## AuGeAs (P3m1)
r²SCAN results
lowest zone-center optical phonon frequency (negative if imaginary): 105.0 cm-1